{"compound": "In-Ga-Zn oxide (amorphous, 2:1:2 metal atomic ratio)", "system": "nearest metal to an H on metal at an O vacancy holding one H (charge +1)", "method": "LAK on r²SCAN geometries", "remark": "such values missed their lab check; a learned potential made the glass; some sites include a lasting rearrangement of the glass", "average magnitude of C_Q(⁶⁷Zn) over 4 such Zn sites [MHz]": 22.4, "smallest absolute ⁶⁷Zn NQCC (C_Q) of 4 sites with Zn in that position [MHz]": 16.3, "largest absolute ⁶⁷Zn NQCC (C_Q) of 4 sites with Zn in that position [MHz]": 28.4, "⁶⁷Zn NQCC (C_Q) magnitude scatter (1σ, N = 4 Zn sites) [MHz]": 5.0}
{"compound": "*CH3N → *CH2N + *H on Mo3Si(110) (Si-terminated)", "method": "r²SCAN+rVV10//rev-vdW-DF2", "remark": "not checked against measurements", "energy of reaction with all species adsorbed separately [eV]": 0.52}
{"compound": "amorphous HfO2 with 6.7 F/nm²", "system": "reaction Hf(acac)2* + F* + Sn(acac)2(g) → Hf(acac)3* + SnF(acac)(g) at a top Hf atom (originally bonded to 5 F and 1 O), 1.19 nm² cell", "method": "rev-vdW-DF2//r²SCAN+rVV10", "remark": "not checked against measurements; a state may be metastable; crowded by its periodic images; one patch of a glass that a learned potential made; the surface is metastable, as it has a lower form", "ΔE_rxn for the ligand-uptake step [eV]": -0.22}
{"compound": "gas-phase reaction YCp2(NH2) → YCp2 + NH2", "method": "a collision-limit estimate on r²SCAN-D4//PBE0-D3(BJ)", "remark": "not checked against measurements", "upper limit of log10 k∞ (k∞ in s⁻¹) at 200 °C": -26.1, "upper limit of log10 k∞ (k∞ in s⁻¹) at 300 °C": -18.3, "upper limit of log10 k∞ (k∞ in s⁻¹) at 400 °C": -12.9}
{"compound": "m-Hf0.5Zr0.5O2 (111) slab in vacuum (P21/c, 8 cation layers)", "system": "Hf and Zr in alternate planes, with 4 H2O taken up on each face per 49 Å² cell", "method": "r²SCAN+rVV10", "remark": "not checked against measurements; sensitive to the arrangement of H", "eff. coordination no., cation layer 7 from the higher-vacuum-level side": 6.7, "eff. coordination no., cation layer 8 from the higher-vacuum-level side": 6.7}
{"compound": "gas-phase reaction SiMe3(StBu) → SiMe3(SH) + Me2C=CH2", "method": "CCSD(T)//PBE0-D3(BJ)", "remark": "not checked against measurements", "enthalpy of reaction at 298 K [kJ/mol]": 66.6}
{"compound": "hydroxylated (1-102)-oriented α-Al2O3 slab with 4.1 singly coordinated and 4.1 bridging OH groups per nm²", "system": "surface O atom (bonded to 4 Al; 3.5 Å below the surface's top heavy atom; O-Al 1.85 to 1.97 Å; one of 5 alike)", "method": "HSE06 ΔSCF on r²SCAN+rVV10 geometries", "vacuum-referenced O 1s core-level binding energy calibrated against one experimental peak [eV]": 536.07, "O 1s binding energy shift relative to the substrate peak [eV]": 0.31}
{"compound": "CH3C(CH)NH2(a) → CH3C(C)NH2(a) + H(a) on the Co(0001) facet", "method": "rev-vdW-DF2", "TS C···H distance (bond cleavage) [Å]": 1.68, "magnitude of the imaginary vibrational wavenumber at the saddle point, slab kept rigid [cm-1]": 747, "Bader charge on the adsorbate in the transition state (net) [e]": -0.54, "ZPE correction to the forward barrier [eV]": -0.12}